Computed values

Task: estimate the r²SCAN+rVV10 result for a bilayer with MoTeSe on top of GeSe.
Answer: E<sub>bind</sub> 19.94 meV/Å², interlayer spacing 3.32 Å and interface dipole (ID) 0.032 eV

Task: estimate the r²SCAN+rVV10 result for Al3Sc(111) on NaF(001) (rock salt structure).
Answer: interfacial separation 2.41 Å

Q: What does r²SCAN+rVV10 give for SiO<sub>2</sub>(001) (P4<sub>1</sub>2<sub>1</sub>2)/fcc Cu(100) (remark: this method missed its lab check)?
A: The total (electronic + ionic) out-of-plane dielectric constant of the film is 3.86.

Q: What does r²SCAN+rVV10 give for cubic YPt<sub>3</sub>(110)/tetragonal MnF<sub>2</sub>(100) (remark: this method failed a lab check: work of separation)?
A: The work of separation (WoS) is 1.65 J m-2.

Task: estimate the r²SCAN+rVV10 result for trigonal La<sub>2</sub>O<sub>3</sub>(0001)/fcc Cu(111) (remark: an idealized interface; this method failed its lab check).
Answer: high-frequency (clamped-ion) inverse interface capacitance -0.3 m²/F and EOT increase with ions held fixed -0.1 Å

Q: What does r²SCAN+rVV10 give for a bilayer with In2Se3-tet on top of ZnPS<sub>3</sub>?
A: The E<sub>bind</sub> is 12.47 meV/Å², the interlayer spacing is 3.535 Å and the interface dipole (ID) is 0.027 eV.

Q: What does r²SCAN with HSE06 band edges give for largely disordered AgPb on amorphous ZrO2 with 7 O/nm² between them (remark: a learned potential made the glass; doubtful)?
A: The p-SBH is 2.873 eV.

Q: What does r²SCAN+rVV10 give for P63/mmc Sm(0001) on I4122 CdAs2(100)?
A: The shortest film–substrate distance is 2.76 Å and the dipole-induced potential shift at the interface is -0.62 eV.

Task: estimate the r²SCAN+rVV10 with HSE06 band edges result for monoclinic Sr<sub>2</sub>B<sub>2</sub>O<sub>5</sub>(001) covered by orthorhombic CaZrO<sub>3</sub>(100).
Answer: E<sub>v</sub>(CaZrO<sub>3</sub>) - E<sub>v</sub>(Sr<sub>2</sub>B<sub>2</sub>O<sub>5</sub>) 0.51 eV and E<sub>c</sub>(CaZrO<sub>3</sub>) - E<sub>c</sub>(Sr<sub>2</sub>B<sub>2</sub>O<sub>5</sub>) -0.03 eV

Task: estimate the r²SCAN+rVV10 result for I-42d MgGeAs2(110) on R-3m TlSbTe2(10-11).
Answer: work of separation (WoS) 0.51 J m-2, shortest film–substrate distance 2.62 Å and dipole-induced potential shift at the interface 0.60 eV

Q: What does r²SCAN+rVV10 with HSE06 band edges give for P-3m1 TiS2(0001) on P-3c1 Mg4Ta2O9(0001)?
A: The E<sub>v</sub>(TiS<sub>2</sub>) - E<sub>v</sub>(Mg<sub>4</sub>Ta<sub>2</sub>O<sub>9</sub>) is 0.71 eV and the E<sub>c</sub>(TiS<sub>2</sub>) - E<sub>c</sub>(Mg<sub>4</sub>Ta<sub>2</sub>O<sub>9</sub>) is -4.56 eV.

Task: estimate the DFT (r2SCAN) result for Al-doped type-B NiSi<sub>2</sub>/Si(111) interface (Al on Si site) (0.49×10¹⁴ atoms/cm²) (remark: the Fermi level reaches a band edge; an idealized interface; this method failed its lab check).
Answer: change in n-type Schottky barrier height (doped − undoped) 0.02 eV

Q: What does r²SCAN+rVV10 with HSE06 band edges give for In(101) in contact with β-NaFeO2-structured LiGaO<sub>2</sub>(010)?
A: The n-SBH is 1.45 eV.

Task: estimate the DFT (r2SCAN) result for Mn3Co on amorphous HfO2 (remark: a learned potential made the glass).
Answer: workfunction of the detached gate metal 4.326 eV and unrelaxed W<sub>sep</sub> 2.766 J m-2

Q: What does r²SCAN+rVV10 with HSE06 band edges give for rhombohedral AlF<sub>3</sub>(0001) covered by rhombohedral ZnPdF<sub>6</sub>(0001)?
A: The E<sub>v</sub>(ZnPdF<sub>6</sub>) - E<sub>v</sub>(AlF<sub>3</sub>) is 0.50 eV and the E<sub>c</sub>(ZnPdF<sub>6</sub>) - E<sub>c</sub>(AlF<sub>3</sub>) is -6.35 eV.

Task: estimate the r²SCAN+rVV10 with HSE06 band edges result for Re(0001) in contact with andalusite-structured Al<sub>2</sub>SiO<sub>5</sub>(101).
Answer: n-SBH 2.77 eV

Task: estimate the r²SCAN+rVV10 result for orthorhombic Pb<sub>3</sub>O<sub>4</sub>(110)/orthorhombic BaZnOS(110).
Answer: work of separation (WoS) 0.74 J m-2, shortest film–substrate distance 1.97 Å and dipole-induced potential shift at the interface -0.11 eV

Q: What does DFT (r2SCAN) give for substitutional Te on the Ge site at the GeO<sub>2</sub>/Ge(001) interface (1.55×10¹⁴ atoms/cm²) (remark: a lone dopant may differ; an idealized interface; this method failed its lab check)?
A: The dopant segregation energy (interface minus Ge bulk) is -1.58 eV and the dopant-induced potential step at the GeO<sub>2</sub>/Ge interface (positive when GeO<sub>2</sub> bands rise relative to Ge) is -0.06 eV.

Task: estimate the r²SCAN+rVV10 with HSE06 band edges result for a tetragonal Sn(110) contact on β-TeO<sub>3</sub>(0001) (remark: this method failed a lab check: a barrier's change between two metals on one substrate).
Answer: n-SBH -0.30 eV and p-SBH 3.45 eV

Task: estimate the r²SCAN+rVV10 result for trigonal Rb<sub>2</sub>PtC<sub>2</sub>(11-20)/cubic SiC<sub>2</sub>N<sub>4</sub>(111).
Answer: shortest film–substrate distance 2.25 Å and dipole-induced potential shift at the interface -1.63 eV

Task: estimate the r²SCAN+rVV10 result for Au(111) in contact with N-ended δ-MoN-structured MoN(11−20).
Answer: interfacial cleavage energy 0.85 J m-2, W<sub>adh</sub> (upper limit 2 × metal surface energy) 0.85 J m-2, equilibrium wetting angle θ<sub>eq</sub> 108 degrees and interfacial separation 2.01 Å

Q: What does r²SCAN with HSE06 band edges give for a film of W on GaP(001) (remark: this method failed a lab check: a barrier's change between two contacts on one III–V crystal; this method failed a lab check: a barrier's change between two nitrides or other such compounds on Si or Ge)?
A: The n-SBH is 1.04 eV and the p-SBH is 1.19 eV.

Q: What does DFT (r2SCAN) give for a film of CrB on c-BN(001)?
A: The specific interface energy γ<sub>i</sub> is 5.20 J m-2.

Task: estimate the r²SCAN with HSE06 band edges result for a film of RuGa on 3C-SiC(110) (remark: this method failed its lab check).
Answer: n-SBH 0.50 eV and p-SBH 1.72 eV